Simulation summary

[SevenNet-l3i5 (machine-learned potential)] Li3 Pr1 Sb2 (P-3m1), (10-10)-oriented surface, 7.9 Å film: surface energy = 0.82 J/m²
[HSEsol] In5 Ni1 Rh4 (P4/mmm), (110)-oriented surface, 8.8 Å film (remark: doubtful: it includes the strain energy of another functional's geometry): surface energy = 1.47 J/m²